First-principles data

HSE06 gives the SnSc2N (11-20) surface (space group P63/mmc, #194) (slab thickness = 8.2 Å) (remark: doubtful: it includes the strain energy of another functional's geometry) a surface energy of 1.51 J/m².

GAM predicts that the Cu5Rh (010) surface (space group C2/m, #12) (slab thickness = 5.4 Å) (remark: doubtful: it includes the strain energy of another functional's geometry) has a surface energy of 1.56 J/m².

HSE06 predicts that the (100) surface of Mg8Pt2Bi3 (space group Cmmm) (13.4 Å film) (remark: doubtful: it includes the strain energy of another functional's geometry) has a surface energy of 0.52 J/m².

r²SCAN predicts that the Ir3U (111) surface (space group Pm-3m, #221) (slab thickness = 9.2 Å) has a surface energy of 2.24 J/m².

PBEsol predicts that the AlZnZr2 (010) surface (space group Amm2, #38) (slab thickness = 10.1 Å) has a surface energy of 1.83 J/m².

SevenNet-l3i5 (machine-learned potential) gives the IrMn2Si (110) surface (space group F-43m, #216) (slab thickness = 8.1 Å) a surface energy of 1.83 J/m².

PBEsol predicts that the BiIn3Se (100) surface (space group P21/m, #11) (slab thickness = 13.0 Å) has a surface energy of 0.44 J/m².

PBEsol gives the (111) surface of L12 TiAl3 (space group Pm-3m) (11.4 Å film) a surface energy of 1.14 J/m².

HSE06 predicts that the (0001) surface of Hf3ZrIn3 (space group P63/m) (12.5 Å film) (remark: doubtful: it includes the strain energy of another functional's geometry) has a surface energy of 1.34 J/m².

r²SCAN gives the BiIn3Au3Sb2 (11-20) surface (space group P3m1, #156) (slab thickness = 4.6 Å) (remark: doubtful: it includes the strain energy of another functional's geometry) a surface energy of 0.44 J/m².

PET-MAD-S 1.6 (machine-learned potential) gives the AlGaHf (100) surface (space group P4/nmm, #129) (slab thickness = 9.6 Å) a surface energy of 1.76 J/m².

mBEEF gives the CoPS (010) surface (space group Pmn21, #31) (slab thickness = 4.4 Å) (remark: doubtful: it includes the strain energy of another functional's geometry) a surface energy of 1.41 J/m².

HSE06 gives the Ga2Fe3 (11-20) surface (space group R-3m, #166) (slab thickness = 8.1 Å) (remark: doubtful: it includes the strain energy of another functional's geometry) a surface energy of 1.33 J/m².

r²SCAN predicts that the GaCa5 (101) surface (space group P4/mmm, #123) (slab thickness = 10.9 Å) (remark: doubtful: it includes the strain energy of another functional's geometry) has a surface energy of 0.67 J/m².

PET-OMAD-S (machine-learned potential) predicts that the InAg3Mg2 (10-10) surface (space group P-3m1, #164) (slab thickness = 4.1 Å) has a surface energy of 1.01 J/m².

r2SCAN+rVV10 gives the Cr4Mo3V2 (10-10) surface (space group P-3m1, #164) (slab thickness = 14.5 Å) a surface energy of 3.71 J/m².

r²SCAN gives the AlTa2 (001) surface (space group I41/amd, #141) (slab thickness = 6.5 Å) a surface energy of 2.24 J/m².

SCAN+rVV10 predicts that the AuWTa (100) surface (space group P4/nmm, #129) (slab thickness = 4.9 Å) (remark: doubtful: it includes the strain energy of another functional's geometry) has a surface energy of 2.93 J/m².

HSE06 predicts that the Zn2CdMgO4 (100) surface (space group I-4m2, #119) (slab thickness = 11.1 Å) has a surface energy of 0.57 J/m².

BEEF-vdW predicts that the Cu3SbTe4 (010) surface (space group Pmn21, #31) (slab thickness = 14.6 Å) (remark: doubtful: it includes the strain energy of another functional's geometry) has a surface energy of 0.24 J/m².

PBEsol predicts that the (001) surface of monoclinic ZrO2 (space group P21/c) (5.2 Å film) has a surface energy of 1.32 J/m². As measured, ZrO2 (monoclinic, P21/c) has a mean surface energy of 1.9 J/m² (surface enthalpy, derived from calorimetric data).

PBEsol predicts that the Pd5Mo (10-10) surface (space group P-62m, #189) (slab thickness = 4.1 Å) has a surface energy of 2.17 J/m².

r2SCAN+SOC predicts that the ULi4O5 (110) surface (space group I4/m, #87) (slab thickness = 18.9 Å) (remark: doubtful: it includes the strain energy of another functional's geometry) has a surface energy of 0.60 J/m².

r2SCAN+SOC gives the ZnIrTaMg (110) surface (space group F-43m, #216) (slab thickness = 4.4 Å) a surface energy of 1.68 J/m².